First-principles data

Cr3NbTa3 (P-6m2) | MS-B86bl (remark: doubtful: it includes the strain energy of another functional's geometry) | mixing energy relative to Ta4Cr3 and Nb4Cr3 in the P6/mmm structure: -1.309 meV atom⁻¹